Simulation summary

Calculations on MoS3 [Imma] (+2% biaxial strain in the (001) plane) with HSE06 yield a lowest zone-centre optic mode frequency (negative when imaginary) of -255.6 cm⁻¹.
Calculations on BaMgOPo [P63mc] (+3% biaxial strain in the (0001) plane) with PBEsol yield a lowest zone-centre optic mode frequency (negative when imaginary) of 37.90 cm⁻¹.